According to r²SCAN, CrRu4Al3 [P4/mmm] has a log moment slope with log volume of 3.37 and a hydrostatic bulk modulus of 223 GPa.

According to r²SCAN, hexagonal Fe3 Ge2 Sc1 [#194] has a log moment slope with log volume of 0.95 and a hydrostatic bulk modulus of 105 GPa.

According to r²SCAN, tetragonal Co1 In5 Yb1 [#123] has a log moment slope with log volume of 4.14 and a hydrostatic bulk modulus of 64.5 GPa.

At the r²SCAN level, tetragonal Al5 Cr1 Rh1 [#123] shows a log moment slope with log volume of 1.10 and a hydrostatic bulk modulus of 110 GPa.

According to r²SCAN, tetragonal As2 Eu1 Ni2 [#139] has a log moment slope with log volume of 0.04 and a hydrostatic bulk modulus of 86.1 GPa.

At the r²SCAN level, orthorhombic Co4 Hf1 Sc3 [#47] shows a log moment slope with log volume of 1.93 and a hydrostatic bulk modulus of 116 GPa.

At the r2SCAN+U level, triclinic Ag2 Cr1 F6 [#2] shows a log moment slope with log volume of -0.77 and a hydrostatic bulk modulus of 33.6 GPa.

At the r2SCAN+U level, tetragonal Ca1 Fe1 O4 Sr1 [#107] shows a log moment slope with log volume of 0.22 and a hydrostatic bulk modulus of 134 GPa.

According to r²SCAN, monoclinic Mg2 Sc1 Se3 [#12] has a log moment slope with log volume of 1.27 and a hydrostatic bulk modulus of 67.3 GPa.

According to r²SCAN, tetragonal Mg2 Ni1 Zr1 [#99] has a log moment slope with log volume of -1.38 and a hydrostatic bulk modulus of 61.1 GPa.

At the r2SCAN+rVV10 level, tetragonal As1 La2 [#139] shows a log moment slope with log volume of 1.55 and a hydrostatic bulk modulus of 62.9 GPa.

According to r²SCAN, tetragonal Cs1 O1 S2 V2 [#123] has a log moment slope with log volume of 0.28 and a hydrostatic bulk modulus of 50.3 GPa.

According to r²SCAN, orthorhombic As2 La1 Ni5 [#71] has a log moment slope with log volume of 4.80 and a hydrostatic bulk modulus of 141 GPa.

According to r²SCAN, tetragonal Ca5 La1 Sr4 [#123] has a log moment slope with log volume of 1.82 and a hydrostatic bulk modulus of 15.4 GPa.

At the r²SCAN level, Ho3Co2Ge3 [Cmcm] (remark: 4f moments left out) shows a log moment slope with log volume of 1.53 and a hydrostatic bulk modulus of 102 GPa.

According to r²SCAN, cubic Co1 Cu1 Pd6 [#225] has a log moment slope with log volume of 0.61 and a hydrostatic bulk modulus of 175 GPa.

At the r²SCAN level, orthorhombic B4 Mn2 W1 [#71] shows a log moment slope with log volume of 1.89 and a hydrostatic bulk modulus of 271 GPa.

At the r2SCAN+rVV10 level, rhombohedral Cs1 S2 Yb1 [#166] shows a log moment slope with log volume of -0.11 and a hydrostatic bulk modulus of 45.1 GPa.

At the r²SCAN level, monoclinic C1 Fe2 Sn2 Y2 [#12] shows a log moment slope with log volume of 0.64 and a hydrostatic bulk modulus of 89.5 GPa.

According to r²SCAN, tetragonal C1 Fe1 Sc2 Zn1 [#123] has a log moment slope with log volume of 1.60 and a hydrostatic bulk modulus of 112 GPa.

At the r2SCAN+U level, Sr2CoSnO6 [P4/mmm] shows a log moment slope with log volume of 0.45 and a hydrostatic bulk modulus of 160 GPa.

At the r²SCAN level, orthorhombic Cr1 F1 P2 [#63] shows a log moment slope with log volume of 0.25 and a hydrostatic bulk modulus of 69.6 GPa.

At the r²SCAN level, orthorhombic Al1 Ba2 Si2 Sr1 [#72] shows a log moment slope with log volume of 0.93 and a hydrostatic bulk modulus of 27.1 GPa.

According to r²SCAN, tetragonal Co2 P2 Y1 [#139] has a log moment slope with log volume of 1.17 and a hydrostatic bulk modulus of 155 GPa.